Calculated properties

GaAlAs2 (P-4m2) with O on 3.12% of the As sites (6.8×10²⁰ cm⁻³), ordered alloy, periodic array of neutral dopants, at the undoped r2SCAN lattice, site symmetry m, no spin-orbit coupling; LAK on r2SCAN geometries (remark: not checked against measurements; another form is close in energy, and other methods may prefer it; one dopant per cell can't show mixed charge states); host-band free-carrier density normalised to the dopant density 0.00
Si vacancy near the interface of pseudomorphic Si₀.₅Ge₀.₅ on Si(001), 2.0 Å into the Si from interface 1, at a site bonded to 4 Si, Fermi level at the VBM of Si0.5Ge0.5, against Si; r2SCAN (remark: one site in one model; not checked against measurements); E^f (q = -2) 4.05 eV